First-principles data

| crystal | symmetry | case | experiment | functional | remark | result |
|---|---|---|---|---|---|---|
| tetragonal rutile stannic oxide | - | tantalum–zinc complex (Ta_Sn–Zn_Sn), charge-state-specific ground-state geometry | - | DD-r2SCAN | not checked against measurements | transition level above valence band (0/-1) 1.56 eV; pressure coefficient of the transition level's height above the valence band (0/-1) -3 meV/GPa; pressure coefficient of the transition level's depth below the conduction band (0/-1) 57 meV/GPa |
| ferroelectric lithium metatantalate | R3c | scandium at the tantalum position (Sc_Ta) | - | r2SCAN with HSE06 band edges + a polaron self-interaction correction | less sure for a partly filled d or f shell; the host's gap is unsure | transition level above valence band (-1/-2) 1.35 eV; transition level below conduction band (-1/-2) 4.09 eV |
| cubic ordered Ga₀.₂₅Al₀.₇₅P | P-43m | tungsten at the gallium position (W_Ga), chemically ordered alloy | - | r2SCAN with HSE06 band edges | spin-orbit coupling matters here, and is left out; less sure for a partly filled d or f shell | transition level above valence band (+1/0) 1.61 eV; transition level below conduction band (+1/0) 0.70 eV; transition level above valence band (0/-1) 2.16 eV; transition level below conduction band (0/-1) 0.14 eV |
| an extra Ga atom in amorphous Y2O3 | - | mean over cells' lowest sites | - | r2SCAN+rVV10 on r2SCAN geometries | not checked against measurements; a learned potential made the glass; a charge between them is left out, as it didn't stay on the guest | transition level above valence band (+3/+1) 2.69 eV |
| wurtzite GaN | P63mc | Mn on Ga's site next to interstitial H, net spin 4 μB at charge +1 and 5 μB at charge 0 | - | HISS | this method missed its lab check | transition level above valence band (+1/0) 1.15 eV; transition level below conduction band (+1/0) 2.91 eV |
| nitrogen incorporated in place of oxygen in an amorphous oxide of In, Ga and Zn in the atomic ratio 2:3:1 | - | O site originally coordinated by two Ga at 1.81 and 1.87 Å and one In at 2.25 Å | - | r2SCAN | a learned potential made the glass; not checked against measurements, and a related check on crystals missed; one site in one model | transition level above valence band (+1/-1) 0.71 eV |
| ordered Hf₀.₅Zr₀.₅O₂ | P2₁ | cobalt interstitial (Coᵢ), chemically ordered alloy | - | HSE06 | a lower state may be missing; less sure for a partly filled d or f shell; the host's gap may be too narrow; this method missed its lab check | transition level above valence band (+3/+2) 1.62 eV; transition level below conduction band (+3/+2) 4.12 eV; transition level above valence band (+2/+1) 2.84 eV; transition level below conduction band (+2/+1) 2.90 eV; transition level above valence band (+1/0) 4.33 eV; transition level below conduction band (+1/0) 1.41 eV |
| nearest-neighbor Cl_Se–Cl_Se pair on opposite sides of a free-standing 2H-WSe₂ monolayer | - | - | - | dielectric-dependent range-separated hybrid r2SCAN | such values missed their lab check | transition level above valence band (0/-1) 2.10 eV; transition level below conduction band (0/-1) 0.47 eV; transition level relative to the vacuum level (0/-1) -3.66 eV |
| alpha-antimony tritelluride | - | lithium interstitial (Liᵢ) | - | DD-RSH-CAM + a hydrogenic model with r2SCAN's band mass | an unsure finite-size correction; a lower state may be missing; spin-orbit coupling matters here, and is left out; this method missed its lab check | transition level above valence band (+1/0) 0.28 eV; transition level below conduction band (+1/0) 0.00 eV |
| zinc-blende GaAs | F-43m | Sn on Ga's site next to a vacancy of Ga, in its lowest form at each charge | - | r2SCAN | - | transition level above valence band (-1/-2) 0.34 eV; pressure coefficient of the transition level's height above the valence band (-1/-2) -1 meV/GPa; pressure coefficient of the transition level's depth below the conduction band (-1/-2) 111 meV/GPa |
| diamond cubic elemental silicon | Fd-3m | carbon–chlorine complex (C_Si–Clᵢ), total magnetic moment 1 μB for q = 0 and 0 μB for q = -1, metastable configuration at q = -1 | - | r2SCAN | one charge would lose its carrier to a band; this method missed its lab check | transition level above valence band (0/-1) 0.90 eV; transition level below conduction band (0/-1) -0.13 eV |
| diamond-cubic germanium | Fd-3m | bismuth–phosphorus complex (Bi_Ge–P_Ge), net spin moment: 0 μB for charge +2, 1 μB for charge +1 | - | r2SCAN | one charge is never the lowest (negative U); the pair isn't bound at some charges; this method missed its lab check | transition level above valence band (+2/+1) 0.09 eV; transition level below conduction band (+2/+1) 0.35 eV |
| wurtzite aluminium nitride | P6₃mc | silicon–vacancy complex (Si_Al–V_Al), total magnetic moment 1 μB for q = -1 and 0 μB for q = -2, metastable configuration at q = -1 | - | HSE06 | - | transition level above valence band (-1/-2) 2.40 eV; transition level below conduction band (-1/-2) 3.19 eV |
| Si2CN4 | Aea2 | Mo on C's site | - | r2SCAN with HSE06 band edges | less sure for a partly filled d or f shell; the host's gap may be too narrow | transition level above valence band (-1/-2) 4.09 eV; transition level below conduction band (-1/-2) 1.68 eV |
| alpha-quartz silicon dioxide | - | phosphorus–hydrogen complex (P_Si–Hᵢ), total magnetic moment 1 μB for q = -1 and 0 μB for q = -2, metastable configuration at q = -1 | - | HISS | one charge is never the lowest (negative U); the pair isn't bound at some charges; this method missed its lab check | transition level above valence band (-1/-2) 5.65 eV; transition level below conduction band (-1/-2) 3.33 eV |
| cubic ordered AlSb₀.₇₅As₀.₂₅ | P-43m | fluorine at the arsenic position (F_As), chemically ordered alloy | - | HSE06 | spin-orbit coupling matters here, and is left out | transition level above valence band (+2/0) 0.47 eV; transition level below conduction band (+2/0) 0.96 eV |
| alpha-aluminium oxide | - | magnesium at the aluminum position (Mg_Al), net spin moment: 1 μB for charge 0, 0 μB for charge -1 | Al2O3 (sapphire, R-3c): defect level above the valence band 0.7 eV (single crystal, for Mg, 220 to 300 K, acceptor, thermal energy to free trapped hole, compensated crystals after UV excitation, thermal recombination kinetics) | r2SCAN | depends on the cell's size; this method missed its lab check | transition level above valence band (0/-1) 0.20 eV; transition level below conduction band (0/-1) 6.95 eV |
| cubic ordered Ga₀.₈₇₅Al₀.₁₂₅As | F-43m | oxygen interstitial (Oᵢ), chemically ordered alloy | - | r2SCAN with HSE06 band edges | a lower state may be missing; spin-orbit coupling matters here, and is left out; a charge may not be stable | transition level above valence band (0/-2) 1.27 eV; transition level below conduction band (0/-2) 0.21 eV |
| monoclinic zirconium oxide | P2₁/c | technetium at the zirconium position (Tc_Zr), net spin moment: 1 μB for charge +2, 2 μB for charge +1 | - | DD-r2SCAN | - | transition level above valence band (+2/+1) 1.39 eV; transition level below conduction band (+2/+1) 4.62 eV |
| rutile magnesium difluoride | P4₂/mnm | bromine at the fluorine position (Br_F) | - | DD-RSH-CAM | an unsure finite-size correction; the carriers may be the host's own; a charge may not be stable; the host's gap may be too wide | transition level above valence band (+5/+4) 1.43 eV; transition level below conduction band (+5/+4) 12.79 eV |
| cubic ordered In₀.₂₅Al₀.₇₅P | P-43m | magnesium interstitial (Mgᵢ), chemically ordered alloy | - | HSE06 | a lower state may be missing; a less sure level; may be too deep; a charge may not be stable; the host's gap may be too narrow; this method missed its lab check | transition level above valence band (+2/+1) 2.11 eV; transition level below conduction band (+2/+1) 0.29 eV |
| an extra Ru atom in amorphous Ge2As3Se5 | - | mean over cells' lowest sites | - | DD-PBE0 on r2SCAN geometries | not checked against measurements; a learned potential made the glass; the guest binds to a flaw of the glass in some cells | transition level above valence band (+2/+1) 0.24 eV; transition level above valence band (+1/0) 0.52 eV; transition level above valence band (0/-1) 1.23 eV |
| vacancy of Pt beside an adatom of H in free-standing monolayer 1T-PtSe2 | - | - | - | dielectric-dependent range-separated hybrid r2SCAN | depends on the cell's size; an unsure charge correction; such values missed their lab check | transition level above valence band (+2/+1) -0.12 eV; transition level below conduction band (+2/+1) 2.59 eV; transition level relative to the vacuum level (+2/+1) -6.56 eV |
| single Ni interstitial in a-C:H with 36% H content | - | averaged over the lowest-energy site in each cell | - | r2SCAN+rVV10 on r2SCAN geometries | not checked against measurements; the glass is a bond-switching model | transition level above valence band (+1/0) 0.11 eV; transition level above valence band (0/-1) 2.37 eV |